CdPbPSb (#24) by HSE06 (remark: doubtful: it includes the strain energy of another functional's geometry) -> formation enthalpy 0.07 eV/atom
VRh (#51) by r2SCAN -> formation enthalpy -0.40 eV/atom
Yb2FeH6 (Fm-3m) by r2SCAN -> formation enthalpy -0.72 eV/atom
MgZrN2 (#156) by RPA@r²SCAN -> formation enthalpy -1.43 eV/atom
LiAuBi2Se4 (#10) by PET-OMat-S (machine-learned potential) -> formation enthalpy -0.42 eV/atom
ZrNi2Si2 (#139) by PBEsol -> formation enthalpy -0.90 eV/atom
AgInGeSe4 (#82) by WC -> formation enthalpy -0.32 eV/atom
HfTa3C3Si (#160) by MACE-MPA-0 (machine-learned potential) -> formation enthalpy -0.64 eV/atom
Ag3Sn (#194) by r2SCAN -> formation enthalpy 0.02 eV/atom [experiment: Ag3Sn (ε, Pmmn): formation enthalpy -16.7 kJ/mol (298 K, nominal composition Ag0.744Sn0.256, tin solution calorimetry)]
HfWSe4 (P-3m1) by optB88-vdW -> formation enthalpy -0.78 eV/atom
LuTi3N4 (#194) by r2SCAN -> formation enthalpy -1.90 eV/atom
Hf2ZrSn2Se10 (P-3m1) by r2SCAN (remark: doubtful: it includes the strain energy of another functional's geometry) -> formation enthalpy -1.11 eV/atom
MgZrS2 (#194) by SOGGA11 -> formation enthalpy -1.55 eV/atom
Ti3Mg (Pm-3m) by MACE-MPA-0 (machine-learned potential) -> formation enthalpy 0.16 eV/atom
In2Al6Sb5As3 (P3m1) by r2SCAN -> formation enthalpy -0.31 eV/atom
W2As2Se (#166) by rev-vdW-DF2 -> formation enthalpy 0.26 eV/atom
Ti4RuAu (#123) by PBEsol -> formation enthalpy -0.44 eV/atom
Ca2SiS4 (#11) by optB88-vdW -> formation enthalpy -1.80 eV/atom
Pt3Sn (#225) by r2SCAN -> formation enthalpy -0.25 eV/atom [experiment: Pt3Sn (phase not stated): formation enthalpy -200 kJ/mol]
Al5Ga3P4As4 (#8) by r²SCAN+D4 -> formation enthalpy -0.34 eV/atom
HfZrSi2O8 (Cm) by PBEsol -> formation enthalpy -3.10 eV/atom
AgHg2GaS4 (#121) by PET-MAD-S 1.6 (machine-learned potential) -> formation enthalpy -0.44 eV/atom
B2Al4N3As3 (#8) by r2SCAN -> formation enthalpy -0.43 eV/atom
Cd3Zn5Se4Te4 (#160) by PBEsol -> formation enthalpy -0.46 eV/atom
ScInB2O6 (#148) by r2SCAN -> formation enthalpy -2.79 eV/atom
Mg2GeTe4 (#121) by HSE06 -> formation enthalpy -0.59 eV/atom
TiSnTaTe6 (P3m1) by r2SCAN (remark: doubtful: it includes the strain energy of another functional's geometry) -> formation enthalpy -0.41 eV/atom
LaNiNb2O7Cl (#123) by PBEsol (remark: doubtful) -> formation enthalpy -2.51 eV/atom
In2GeS (#31) by r2SCAN -> formation enthalpy -0.30 eV/atom
TiIrGe (P-6m2) by LDA+SOC (remark: doubtful: it includes the strain energy of another functional's geometry) -> formation enthalpy -0.75 eV/atom
WReS4 (#164) by rev-vdW-DF2 -> formation enthalpy -0.68 eV/atom
Ti2Co2SiGe (#6), Pm ordered phase, 58% dissimilar pairs by r2SCAN -> formation enthalpy -0.67 eV/atom